Computed values

Q: What does HSE06 give for zeta-C$_{3}$Nb$_{4}$?
A: The calculated E$_{g}$ is 0.00 eV.